First-principles data

Calculations on diffusion of subsurface C toward the Rh(111) surface (from the preferred subsurface site in the top 2.15 Å to the preferred adsorption site, at 1.8 C atoms per nm²) with BEEF-vdW + harmonic transition-state theory on rescaled rev-vdW-DF2 geometries and vibrations yield a base-10 logarithm of the rate constant in s⁻¹ at 200 °C of 5.0, a base-10 logarithm of the rate constant in s⁻¹ at 300 °C of 6.4 and a base-10 logarithm of the rate constant in s⁻¹ at 400 °C of 7.4. With TASK on r2SCAN geometries, we obtain for the deformation-type intrinsic stacking fault (I2) on (0001) in ZnO in #186 (spacing between periodic images d = 47 Å) (remark: not checked against measurements) a calculated band gap reduction of 0.076 eV, a ΔE_VBM (E_VBM minus that of the perfect crystal) of 0.041 eV and a conduction band offset relative to the perfect crystal (positive upward) of -0.036 eV. With DFT (PBEsol), we obtain for Sn-doped tetragonal Hf0.5Zr0.5O2 (P42/nmc) with 6.25% of the cation sites substituted (epitaxially strained to the (001) plane of the polar phase at 0% biaxial strain, in its own lowest-energy orientation, single Hf15Zr15Sn2O64 SQS) (remark: not checked against measurements) a shortest pseudocubic lattice parameter of 5.033 angstrom, a pseudocubic lattice parameter bpc, with apc ≤ bpc ≤ cpc of 5.066 angstrom and a longest pseudocubic lattice constant of 5.248 angstrom. With ωB97M-V//r2SCAN+rVV10, we obtain for p-toluidine adsorbed on amorphous HfO2 with 6.7 OH/nm² (slab cell with a surface area of 1.19 nm²) (remark: not checked against measurements; one patch of a glass that a learned potential made) a molecular adsorption energy, E(surface + molecule) − E(surface) − E(molecule) of -1.66 eV.